DFT results

When Mn2Ga2Ge (P-3m1, #164) is calculated with AM05, the density of states within about 0.2 eV of the Fermi energy is 0.631 states/eV per atom, the DOS spin polarization near EF is 30.53 % and the largest local spin magnetic moment μ_spin is 1.900 μ_B.

When Ag2Ni3As (R-3m, #166) is calculated with HSE06 hybrid DFT, the density of states within about 0.2 eV of the Fermi energy is 0.433 states/eV per atom.

When VNi6Cd (P4/mmm) is calculated with N12, the density of states within about 0.2 eV of the Fermi energy is 0.864 states/eV per atom.

When MoIr (Cmmm, #65) is calculated with TASK, the density of states within about 0.2 eV of the Fermi energy is 0.745 states/eV per atom and the avg. Fermi velocity vF is 4.395 10⁵ m/s.

When Ba2AuTlO4 (P4/mmm, #123) is calculated with r2SCAN meta-GGA, the density of states within about 0.2 eV of the Fermi energy is 0.032 states/eV per atom.

When Sr2Au (Pnnm, #58) is calculated with AM05, the density of states within about 0.2 eV of the Fermi energy is 0.596 states/eV per atom.

When MoSi3C4 (Cm, #8) is calculated with GFN1-xTB (tight binding), the density of states within about 0.2 eV of the Fermi energy is 0.387 states/eV per atom.

We ran DFT (PBEsol) on CuIr3 (Cmmm) (+1.2% uniaxial strain along [100]) and found that its density of states within about 0.2 eV of the Fermi energy is 1.547 states/eV per atom, its avg. Fermi velocity vF is 3.099 10⁵ m/s, its energy relative to the unstrained structure is 2.164 meV/atom and its uniaxial stress (+ tensile, − compressive) is 4.016 GPa.

When CaAgZnSi2 (I-4m2, #119) (+3% biaxial strain in the (001) plane, other dimensions held) is calculated with HSEsol, the density of states within about 0.2 eV of the Fermi energy is 0.162 states/eV per atom, the energy relative to the unstrained structure is 17.78 meV/atom and the average in-plane stress (tensile positive) is 4.851 GPa.

We ran r2SCAN meta-GGA on NbNi8 (I4/mmm) and found that its density of states within about 0.2 eV of the Fermi energy is 0.981 states/eV per atom, its DOS spin polarization near EF is -61.38 % and its largest local spin magnetic moment μ_spin is 0.433 μ_B.

When TaAlRu3 (Cmcm) is calculated with r2SCAN+SOC, the density of states within about 0.2 eV of the Fermi energy is 0.534 states/eV per atom.

When PtAs (P-3m1, #164) is calculated with r2SCAN meta-GGA, the density of states within about 0.2 eV of the Fermi energy is 0.352 states/eV per atom, the avg. Fermi velocity vF is 9.334 10⁵ m/s, the direction-averaged ωp is 6.866 eV, the intraband plasma frequency ωp (E ∥ ab) is 7.337 eV, the ωp ∥ c is 5.810 eV and the ρ × λ (directional average) is 10.75 10⁻¹⁶ Ω m².

When SnSi3CGe3 (Amm2) is calculated with DFT (PBEsol), the density of states within about 0.2 eV of the Fermi energy is 0.247 states/eV per atom.

We ran HSE06 hybrid DFT on β1-Cu3Al (Fm-3m) and found that its density of states within about 0.2 eV of the Fermi energy is 0.221 states/eV per atom and its avg. Fermi velocity vF is 14.40 10⁵ m/s.

When ScHfIr2 (Fm-3m, #225) is calculated with r2SCAN meta-GGA, the density of states within about 0.2 eV of the Fermi energy is 0.745 states/eV per atom, the avg. Fermi velocity vF is 5.100 10⁵ m/s, the direction-averaged ωp is 6.294 eV and the ρ × λ (directional average) is 7.740 10⁻¹⁶ Ω m².

We ran MS2 on Cr2O (P-3m1, #164) (on the lattice of V2O) and found that its density of states within about 0.2 eV of the Fermi energy is 0.630 states/eV per atom, its avg. Fermi velocity vF is 2.377 10⁵ m/s, its DOS spin polarization near EF is -45.90 % and its largest local spin magnetic moment μ_spin is 1.330 μ_B.

We ran vdW-DF-cx on W2GaC (R3m, #160) (+1.2% biaxial strain in the (0001) plane) and found that its density of states within about 0.2 eV of the Fermi energy is 0.596 states/eV per atom and its avg. Fermi velocity vF is 4.843 10⁵ m/s.

We ran MS1 on La3PS2 (Immm) (on the lattice of Y3PS2) and found that its density of states within about 0.2 eV of the Fermi energy is 0.344 states/eV per atom.

When Hf3NbC4 (Pm-3m, #221) (on the lattice of Hf3ZrC4) is calculated with HSE03, the density of states within about 0.2 eV of the Fermi energy is 0.166 states/eV per atom.

When Ta3Mo5 (C2) is calculated with r2SCAN-L, the density of states within about 0.2 eV of the Fermi energy is 0.525 states/eV per atom.

When RuNiCu4 (P4/mmm) is calculated with HSEsol+SOC, the density of states within about 0.2 eV of the Fermi energy is 0.433 states/eV per atom.

We ran optB88-vdW on Hf2ZrN (Cmmm) (+2.4% uniaxial strain along [010]) and found that its density of states within about 0.2 eV of the Fermi energy is 0.485 states/eV per atom and its avg. Fermi velocity vF is 3.670 10⁵ m/s.

When Zr3C2N (I4/mmm, #139) is calculated with HISS, the density of states within about 0.2 eV of the Fermi energy is 0.161 states/eV per atom.

We ran PBEsol+SOC on TiPd (P4/nmm) and found that its density of states within about 0.2 eV of the Fermi energy is 1.000 states/eV per atom.

We ran r2SCAN+rVV10 on Rh2CuGa (Fm-3m, #225) and found that its density of states within about 0.2 eV of the Fermi energy is 0.892 states/eV per atom, its avg. Fermi velocity vF is 3.858 10⁵ m/s, its direction-averaged ωp is 6.212 eV and its ρ × λ (directional average) is 7.305 10⁻¹⁶ Ω m².

We ran HSE06 hybrid DFT on Ni3ZnC (Pm-3m) (-0.8% biaxial strain in the (001) plane) and found that its density of states within about 0.2 eV of the Fermi energy is 0.586 states/eV per atom, its energy relative to the unstrained structure is 1.756 meV/atom and its average in-plane stress (tensile positive) is -3.226 GPa.

We ran DFT (PBEsol) on BaLaZr2O6 (P4/mmm) (on the lattice of BaLaTi2O6) and found that its density of states within about 0.2 eV of the Fermi energy is 0.287 states/eV per atom.

We ran OFR2 on MgRhNi2C (P4/mmm, #123) (on the lattice of MgCoNi2C) and found that its density of states within about 0.2 eV of the Fermi energy is 0.408 states/eV per atom and its largest local spin magnetic moment μ_spin is 0.001 μ_B.

When NbRh3Al2 (P4/mmm) (on the lattice of NbRh3Ga2) is calculated with HSE06 hybrid DFT, the density of states within about 0.2 eV of the Fermi energy is 0.258 states/eV per atom.

When BaAg2PtAu (I4mm, #107) (on the lattice of BaMg2PtAu) is calculated with optB88-vdW, the density of states within about 0.2 eV of the Fermi energy is 0.354 states/eV per atom.

We ran r2SCAN meta-GGA on Pt5InAl4 (P4/mmm, #123) and found that its density of states within about 0.2 eV of the Fermi energy is 0.276 states/eV per atom.

When β-Ti3Au (Pm-3n, #223) is calculated with DFT-LDA, the density of states within about 0.2 eV of the Fermi energy is 0.917 states/eV per atom.